compound  symmetry  theory  result
SrLaPd$_2$In$_4$  Amm2  DFT-r2SCAN  elastic constant C$_{11}$ 92.2 GPa; elastic constant C$_{12}$ 65.9 GPa; elastic constant C$_{13}$ 41.4 GPa; elastic constant C$_{22}$ 114 GPa; elastic constant C$_{23}$ 53.5 GPa; elastic constant C$_{33}$ 76.3 GPa
DyPdGe  Imm2  DFT-r2SCAN  elastic constant C$_{11}$ 202 GPa; elastic constant C$_{12}$ 56.3 GPa; elastic constant C$_{13}$ 108 GPa; elastic constant C$_{22}$ 147 GPa; elastic constant C$_{23}$ 66.9 GPa; elastic constant C$_{33}$ 192 GPa
Sr$_3$Cu$_4$Zn$_2$  C2/m  DFT-r2SCAN  elastic constant C$_{44}$ 25.2 GPa; elastic constant C$_{55}$ 10.8 GPa; elastic constant C$_{66}$ 14.8 GPa; elastic constant C$_{15}$ -7.9 GPa; elastic constant C$_{25}$ 5.5 GPa; elastic constant C$_{35}$ -4.2 GPa
CrPSe2S2  C2/m  r2SCAN+rVV10  elastic constant C$_{44}$ 11.7 GPa; elastic constant C$_{55}$ 7.6 GPa; elastic constant C$_{66}$ 47.5 GPa; elastic constant C$_{15}$ 0.7 GPa; elastic constant C$_{25}$ 3.2 GPa; elastic constant C$_{35}$ -1.3 GPa
Mg$_4$Zr  I4/mmm  DFT-r2SCAN  elastic constant C$_{11}$ 95.1 GPa; elastic constant C$_{12}$ 20.5 GPa; elastic constant C$_{13}$ 39.2 GPa; elastic constant C$_{33}$ 62.6 GPa; elastic constant C$_{44}$ 61.1 GPa; elastic constant C$_{66}$ 20.1 GPa
KBaTaS$_4$  P2$_1$/m  r2SCAN+rVV10  elastic constant C$_{44}$ 7.1 GPa; elastic constant C$_{55}$ 13.5 GPa; elastic constant C$_{66}$ 6.2 GPa; elastic constant C$_{15}$ -9.9 GPa; elastic constant C$_{25}$ -0.8 GPa; elastic constant C$_{35}$ 0.0 GPa
MnPd$_5$Si  P4/mmm  DFT-r2SCAN  elastic constant C$_{11}$ 229 GPa; elastic constant C$_{12}$ 144 GPa; elastic constant C$_{13}$ 129 GPa; elastic constant C$_{33}$ 235 GPa; elastic constant C$_{44}$ 66.1 GPa; elastic constant C$_{66}$ 95.1 GPa
Y$_6$CuSe$_3$S$_2$  C2/m  DFT-r2SCAN  elastic constant C$_{46}$ 18.7 GPa
Sr$_4$Pt$_3$Si  Pmm2  DFT-r2SCAN  elastic constant C$_{44}$ 26.4 GPa; elastic constant C$_{55}$ 21.2 GPa; elastic constant C$_{66}$ 21.0 GPa
Rh$_5$IrS$_8$  F$\bar{4}$3m  DFT-r2SCAN  elastic constant C$_{11}$ 177 GPa; elastic constant C$_{12}$ 139 GPa; elastic constant C$_{44}$ 32.4 GPa
Sc3Cu4Si4  Immm  DFT-r2SCAN  elastic constant C$_{11}$ 249 GPa; elastic constant C$_{12}$ 78.8 GPa; elastic constant C$_{13}$ 60.9 GPa; elastic constant C$_{22}$ 229 GPa; elastic constant C$_{23}$ 72.3 GPa; elastic constant C$_{33}$ 255 GPa
Ca$_5$PdO$_6$  C2/m  DFT-r2SCAN  elastic constant C$_{11}$ 223 GPa; elastic constant C$_{12}$ 71.3 GPa; elastic constant C$_{13}$ 78.2 GPa; elastic constant C$_{22}$ 222 GPa; elastic constant C$_{23}$ 78.3 GPa; elastic constant C$_{33}$ 215 GPa
BaAgAs  P63/mmc  r2SCAN+rVV10  elastic constant C$_{11}$ 119 GPa; elastic constant C$_{12}$ 37.4 GPa; elastic constant C$_{13}$ 28.4 GPa; elastic constant C$_{33}$ 71.7 GPa; elastic constant C$_{44}$ 31.2 GPa
C$_2$H$_8$Li$_2$N$_{10}$O$_3$  P$\bar{1}$  r2SCAN+rVV10  elastic constant C$_{11}$ 35.9 GPa; elastic constant C$_{12}$ 24.7 GPa; elastic constant C$_{13}$ 26.1 GPa; elastic constant C$_{22}$ 46.3 GPa; elastic constant C$_{23}$ 29.6 GPa; elastic constant C$_{33}$ 69.1 GPa
Ca$_3$Ni$_8$Pt  R$\bar{3}$m  DFT-r2SCAN  elastic constant C$_{11}$ 191 GPa; elastic constant C$_{12}$ 89.2 GPa; elastic constant C$_{13}$ 81.4 GPa; elastic constant C$_{33}$ 219 GPa; elastic constant C$_{44}$ 58.1 GPa; elastic constant C$_{14}$ 12.6 GPa
GaLa3OS5  Pnma, no. 62  DFT-r2SCAN  elastic constant C$_{44}$ 46.5 GPa; elastic constant C$_{55}$ 35.7 GPa; elastic constant C$_{66}$ 43.4 GPa
PdTi2Se4  C2/m  DFT-r2SCAN  elastic constant C$_{46}$ -2.7 GPa
C$_4$H$_4$ClCuN$_2$S  P$\bar{1}$  r2SCAN+rVV10  elastic constant C$_{11}$ 19.4 GPa; elastic constant C$_{12}$ 15.4 GPa; elastic constant C$_{13}$ 14.7 GPa; elastic constant C$_{22}$ 38.5 GPa; elastic constant C$_{23}$ 22.8 GPa; elastic constant C$_{33}$ 45.1 GPa
Mg$_4$PtZn  F$\bar{4}$3m  DFT-r2SCAN  elastic constant C$_{11}$ 110 GPa; elastic constant C$_{12}$ 28.0 GPa; elastic constant C$_{44}$ 19.5 GPa
CaSb$_2$  P2$_1$/m  r2SCAN+rVV10  elastic constant C$_{44}$ 31.2 GPa; elastic constant C$_{55}$ 18.0 GPa; elastic constant C$_{66}$ 33.4 GPa; elastic constant C$_{15}$ 7.4 GPa; elastic constant C$_{25}$ -6.1 GPa; elastic constant C$_{35}$ 3.7 GPa
La$_3$InB  Pm$\bar{3}$m  DFT-r2SCAN  elastic constant C$_{11}$ 75.1 GPa; elastic constant C$_{12}$ 31.9 GPa; elastic constant C$_{44}$ 27.1 GPa
Hf$_2$CoRh  P4/mmm  DFT-r2SCAN  elastic constant C$_{11}$ 230 GPa; elastic constant C$_{12}$ 153 GPa; elastic constant C$_{13}$ 122 GPa; elastic constant C$_{33}$ 282 GPa; elastic constant C$_{44}$ 71.9 GPa; elastic constant C$_{66}$ 71.1 GPa
GdVB$_4$  Pbam  DFT-r2SCAN  elastic constant C$_{44}$ 220 GPa; elastic constant C$_{55}$ 217 GPa; elastic constant C$_{66}$ 217 GPa
4H-ZnS  -  DFT-r2SCAN  elastic constant C$_{11}$ 129 GPa; elastic constant C$_{12}$ 59.4 GPa; elastic constant C$_{13}$ 45.0 GPa; elastic constant C$_{33}$ 149 GPa; elastic constant C$_{44}$ 30.3 GPa
Cu$_2$ZrTeS$_2$  C2/m  DFT-r2SCAN  elastic constant C$_{46}$ -1.2 GPa
La$_2$AlGe$_2$  C2/m  DFT-r2SCAN  elastic constant C$_{44}$ 66.2 GPa; elastic constant C$_{55}$ 29.7 GPa; elastic constant C$_{66}$ 37.1 GPa; elastic constant C$_{15}$ -12.4 GPa; elastic constant C$_{25}$ 3.2 GPa; elastic constant C$_{35}$ -6.3 GPa
MgHg$_2$S$_3$  Cmc2$_1$  r2SCAN+rVV10  elastic constant C$_{11}$ 81.5 GPa; elastic constant C$_{12}$ 52.2 GPa; elastic constant C$_{13}$ 45.4 GPa; elastic constant C$_{22}$ 82.0 GPa; elastic constant C$_{23}$ 46.6 GPa; elastic constant C$_{33}$ 96.1 GPa
TiF$_4$  P$\bar{1}$  r2SCAN+rVV10  elastic constant C$_{11}$ 72.0 GPa; elastic constant C$_{12}$ 3.7 GPa; elastic constant C$_{13}$ 17.4 GPa; elastic constant C$_{22}$ 29.4 GPa; elastic constant C$_{23}$ 8.2 GPa; elastic constant C$_{33}$ 30.5 GPa
NaSn(C2O4)F·H2O  P-1  r2SCAN+rVV10  elastic constant C$_{11}$ 82.9 GPa; elastic constant C$_{12}$ 6.6 GPa; elastic constant C$_{13}$ 22.6 GPa; elastic constant C$_{22}$ 24.8 GPa; elastic constant C$_{23}$ 18.9 GPa; elastic constant C$_{33}$ 54.3 GPa
B3ErMo  P2_1/m, no. 11  DFT-r2SCAN  elastic constant C$_{46}$ 7.3 GPa
Tutton salt Tl$_2$Mn(SeO$_4$)$_2$·6H$_2$O  -  r2SCAN+U  elastic constant C$_{11}$ 32.9 GPa; elastic constant C$_{12}$ 19.2 GPa; elastic constant C$_{13}$ 21.2 GPa; elastic constant C$_{22}$ 39.6 GPa; elastic constant C$_{23}$ 16.4 GPa; elastic constant C$_{33}$ 42.4 GPa
AgRh(SO4)2  C2/m  DFT-r2SCAN  elastic constant C$_{44}$ 26.8 GPa; elastic constant C$_{55}$ 17.3 GPa; elastic constant C$_{66}$ 36.1 GPa; elastic constant C$_{15}$ -11.1 GPa; elastic constant C$_{25}$ -18.2 GPa; elastic constant C$_{35}$ -17.5 GPa